PET-OMAD-S (machine-learned potential) predicts that the neutral strontium self-interstitial in tetragonal LaPd4Sr3 [#123] (32-atom cell, from the pure elements) has a formation energy of 2.9 eV.

HSE06 hybrid DFT gives a neutral calcium antisite on the gallium site in hexagonal Ca2Cu3Ga [#194] (36-atom cell, from the pure elements) (remark: doubtful: it includes the strain energy of another functional's geometry) a formation energy of 3.3 eV.

r2SCAN meta-GGA gives a neutral palladium monovacancy (site 2 of 5) in tetragonal ordered Zr0.5Ti0.5Pd7 [#123] (32-atom cell, from the pure elements) a formation energy of 1.1 eV.

r2SCAN meta-GGA predicts that a neutral Au vacancy in PdAu2Sn2 [C2/c] (30-atom cell, from the pure elements) has a formation energy of 0.2 eV.

HSE06 hybrid DFT predicts that a neutral Te interstitial in HgZn5S3Te3 [P3m1] (36-atom cell, from the pure elements) (remark: doubtful: it includes the strain energy of another functional's geometry) has a formation energy of 2.0 eV.

r²SCAN+SOC predicts that a neutral iridium monovacancy (8-fold site) in tetragonal InIr4Y5 [#123] (40-atom cell, from the pure elements) (remark: doubtful: it includes the strain energy of another functional's geometry) has a formation energy of 1.3 eV.

GGA-PBEsol gives a neutral cobalt monovacancy (site 3 of 3) in tetragonal Co3FeSi4Y2 [#115] (40-atom cell, from the pure elements) a formation energy of 1.9 eV.

r²SCAN+SOC gives the neutral strontium self-interstitial in hexagonal As3Rh6SbSr [#187] (33-atom cell, from the pure elements) (remark: doubtful: it includes the strain energy of another functional's geometry) a formation energy of 6.2 eV.

DFT-LDA gives a neutral Mg-on-Cu antisite in MgCu2In [P63/mmc] (32-atom cell, from the pure elements) (remark: doubtful: it includes the strain energy of another functional's geometry) a formation energy of 0.1 eV.

HSE06 hybrid DFT gives neutral hydrogen at an interstitial site in tetragonal CaPd2Sc2 [#127] (30-atom cell, from the pure elements) (remark: doubtful: it includes the strain energy of another functional's geometry) a formation energy of -0.6 eV.

PET-OMAD-S (machine-learned potential) gives a neutral nitrogen monovacancy (site 2 of 2) in monoclinic N3Zr4 [#12] (42-atom cell, Zr-rich) a formation energy of -0.1 eV.

PET-OMat-S+D3(BJ) (machine-learned potential) predicts that the neutral tellurium self-interstitial in monoclinic Se2Te [#5] (24-atom cell, Te-rich) has a formation energy of 2.0 eV.